First-principles data

[HSE06 hybrid DFT] Ag₃Cu₂Y₆Zn in #107: density of states within about 0.4 eV of the Fermi level = 0.584 states/eV per atom